Calculated properties

Formula  Theory  Remark  Hopping diffusion barrier in the easiest direction [eV]
single In atom adsorbed on Ir(100)  GGA-PBEsol  the same calculation in r2SCAN+rVV10 missed its lab check on barriers  0.580